| Crystal | Space group | Theory | Result |
|---|---|---|---|
| Ba₆Cu₁₁F₃₄ | #2 | r2SCAN | Cu–F nearest-neighbor distance 1.86 Å; Ba–F nearest-neighbor distance 2.64 Å |
| BaBiS₂F | #129 | r²SCAN shifted to the HSE06 gap with spin–orbit coupling | index of refraction at 589 nm for light polarized perpendicular to the c-axis 4.10; refractive index n in the crystallographic c direction at λ = 589 nm 2.90 |
| Nb₂Fe₅SiB₂ | #127 | r2SCAN | reflectivity at 450 nm 55 %; reflectivity at 550 nm 56 %; reflectivity at 633 nm 54 %; reflectivity at 650 nm 54 % |
| Cu(PF₆)F | #74 | r2SCAN | stiffness coefficient c44 13.3 GPa; stiffness coefficient c55 15.5 GPa; stiffness coefficient c66 7.8 GPa |
| CsBaInF₆ | #74 | r2SCAN | electron occupation of the 5p subshell per cesium atom 6.0; centroid of the occupied Cs 5p PDOS (E_VBM = 0) -4.68 eV; electron occupation of the 5p subshell per barium atom 5.9; centroid of the occupied Ba 5p PDOS (E_VBM = 0) -8.80 eV; electron occupation of the 5s subshell per indium atom 0.4; centroid of the occupied In 5s PDOS (E_VBM = 0) -4.55 eV |
| CdPa₄O₁₀ | #87 | r2SCAN | Cd 4d contribution to N(EF) in states per eV per Cd atom 0.001; Pa 6d contribution to N(EF) in states per eV per Pa atom 0.044; Pa 5f contribution to N(EF) in states per eV per Pa atom 1.24; O 2p contribution to N(EF) in states per eV per O atom 0.017 |
| KYMnSe3 | Cmcm | r²SCAN+rVV10 | enthalpy of formation -1.66 eV/atom |
| BaCuAs | #109 | r²SCAN+rVV10 | splitting of the top two valence bands 0.30 eV |